Computed values

Si2Cl6 adsorbed on Si-terminated IrSi(011) (axes b < a < c) by optB88-vdW//rev-vdW-DF2 (remark: the same calculation in rev-vdW-DF2 missed its lab check on binding energies) => harmonic free energy of adsorption at 10 Pa (200 °C) 0.58 eV, harmonic free energy of adsorption at 10 Pa (300 °C) 0.84 eV, harmonic free energy of adsorption at 10 Pa (400 °C) 1.09 eV
clean (110) surface of AlAs, reaction Mg (adatom) + Al (top layer) → Mg (top layer) + Al (adatom) (an adatom's exchange into the top layer), 1.36 nm² simulation cell by transition-state theory on RPBE//r2SCAN+rVV10 (remark: not checked against measurements; its electronic state is in doubt) => log10 of the rate constant of crossing the barrier in s⁻¹ (400 °C) 0.6, log10 of the rate constant of crossing the barrier in s⁻¹ (550 °C) 2.8, log10 of the rate constant of crossing the barrier in s⁻¹ (700 °C) 4.3
gaseous Co(CO)(NO), name: carbonyl(nitrosyl)cobalt by CCSD(T)//ωB97X-D3(BJ) (remark: not checked against measurements; not a one-electron transition, so may not be a spectrum's first strong band) => anion vertical detachment energy 2.17 eV
monolayer ZrS2 on a polar monolayer of α-In2Se3-type Ga2Se3, 1×1 on 1×1 cells, the polar layer strained to fit, the polar layer's dipole towards ZrS2, which lies on its fourfold side by r2SCAN+rVV10 (remark: not checked against measurements; rough, as the gap is nearly or fully closed) => valence band offset (ZrS2's edge minus the polar layer's) -1.518 eV, valence band edge of ZrS2 relative to the vacuum below the polar layer -7.653 eV, conduction band offset (ZrS2's edge minus the polar layer's) -1.378 eV, conduction band edge of ZrS2 relative to the vacuum below the polar layer -6.145 eV
hexagonal wurtzite Al0.67Sc0.33N having Be on 18.8% of its cation sites and compensating vacancies on 6.25% of its N sites, relaxed lattice parameters and positions (zero stress), one Al23Sc16Be9N45 SQS, no configurational averaging by HSE06 hybrid DFT (remark: not checked against measurements) => lattice constant a 3.303 Å, lattice constant c 4.754 Å
hydroxylated (-111) surface of monoclinic HfO2 with 2.3 terminal and 2.3 bridging OH groups per nm², Cl atom (in ClOS; bonded to S, and to Hf of the surface) of reacted SOCl2 (split into ClOS (on Hf and O) and Cl (on Hf)), adsorption density 0.76 nm⁻² by PBEsol ΔSCF on r2SCAN+rVV10 geometries (remark: its lab check passed, but had no case like this; other products may be lower) => core-level Cl 2p3/2 binding energy (from the vacuum level of the adsorbate-free surface, calibrated to one measured line) 204.22 eV
interstitial O in the subsurface of Al/Sc-terminated Al3Sc(111), O coverage of 1.1 atoms/nm², most favorable site 2.15 to 4.3 Å beneath the surface by rev-vdW-DF2 (remark: this method missed its lab check on pure metals) => absorption energy (O taken from gaseous H2O minus H2, negative if exothermic) -0.86 eV, energy relative to O on the surface 1.41 eV
Ru(MeCp)2 adsorbed on Ru(0001) by optB88-vdW//rev-vdW-DF2 (remark: the same calculation in rev-vdW-DF2 missed its lab check on binding energies) => harmonic free energy of adsorption at 10 Pa (200 °C) 0.02 eV, harmonic free energy of adsorption at 10 Pa (300 °C) 0.29 eV, harmonic free energy of adsorption at 10 Pa (400 °C) 0.55 eV
Ti(OiPr)4 adsorbed on β-Si3N4(0001) with 6.0 NH2 and 6.0 NH per nm², not dissociated, surface concentration 0.67E14 cm-2 by RPBE-D3//r2SCAN+rVV10 (remark: not checked against measurements) => adsorption energy (negative if bound) -1.14 eV
amorphous In-Ga-O with In:Ga = 1:5, Ga atom (bonded to 5 O; 2.61 Å from the defect) at an O vacancy holding two H (charge +2; as one H on metal and a hydroxyl; the missing O was bonded to 3 Ga; nearest metals Ga at 2.0 Å, Ga at 2.2 Å, Ga at 2.6 Å, Ga at 3.2 Å and Ga at 3.4 Å) by r2SCAN meta-GGA (remark: such values missed their lab check; a learned potential made the glass) => quadrupole coupling C_Q of ⁷¹Ga 20.8 MHz, field-gradient asymmetry η 0.64
InGaZnO4 in P2/m, Zn on Ga's site, with its cations ordered, in its lowest form at each charge by DD-r2SCAN (remark: not checked against measurements) => relaxation volume (charge -1, Fermi level at the valence band top) 1.9 Å³, relaxation volume (charge -1, Fermi level at the conduction band bottom) -1.8 Å³, slope of the formation energy with tensile biaxial strain in the (001) plane (charge -1, Fermi level at the valence band top) -90 meV/%, slope of the formation energy with tensile strain under uniaxial stress along [100] (charge -1, Fermi level at the valence band top) -10 meV/%
freestanding (111)-oriented monoclinic ZrO2 (P21/c) thin film with a thickness of 5 cation layers, each face losing 2 O per 49 Å² and gaining 2 F for every O lost by one-shot HSE06 on r2SCAN+rVV10 orbitals and geometries (remark: not checked against measurements; the k-mesh can miss a band edge) => electron affinity (from the bulk band edge, mean of both faces) 3.88 eV
Ge (Fd-3m) substitutionally doped with 1.4×10²¹ cm⁻³ P (3.12 at.%), periodically repeated neutral dopants, lattice constants fixed at the undoped r2SCAN values, no SOC, L-point conduction band edge by LAK on r2SCAN geometries (remark: not checked against measurements) => energy of the conduction valley at Γ relative to the band edge (undoped host) 0.032 eV, change on doping in the energy of the conduction valley at Γ relative to the band edge -0.123 eV, energy of the conduction valley at 0.81 of the way from Γ to X relative to the band edge (undoped host) 0.301 eV, change on doping in the energy of the conduction valley at 0.81 of the way from Γ to X relative to the band edge 0.036 eV
clean molybdenum (110) surface, ordered monolayer of the phosphonic acid C6H7O3P (R-PO(OH)2 → RPO3H* + ½ H2, R = phenyl), molecules packed at 4.77 per nm², 2 to a cell by rev-vdW-DF2 (remark: not checked against measurements) => reaction energy per molecule (from the uncoated surface and the gas, negative if favourable) -3.23 eV, reaction energy per area (from the uncoated surface and the gas, negative if favourable) -15.4 eV/nm², work function of the uncoated surface 4.83 eV
Y-substituted rutile TiO2 with interstitial lithium (8-f.u. supercell, 1 Y_Ti, 1 Li_i), space group P1, fully optimized lattice, most stable atomic arrangement found by r2SCAN+rVV10 (remark: not checked against measurements) => effective coordination number of Y 6, largest displacement of Y from its ideal site 0.03 Å, largest displacement of O from its ideal site 0.33 Å, mean bond length of Li 1.940 Å, shortest bond of Li 1.840 Å, effective coordination number of Li 4.7
amorphous Ga-Zn-O with Ga:Zn = 1:1, O atom (bonded to 1 Ga and 2 Zn; 3.42 Å from the defect) at an O vacancy (charge 0; the missing O was bonded to 1 Ga and 3 Zn; nearest metals Ga at 1.6 Å, Zn at 1.8 Å, Zn at 2.5 Å, Zn at 2.7 Å and Ga at 3.6 Å) by LAK on r2SCAN geometries (remark: such values missed their lab check; a learned potential made the glass; the sign means little, as η is near 1) => quadrupole coupling C_Q of ¹⁷O -3.28 MHz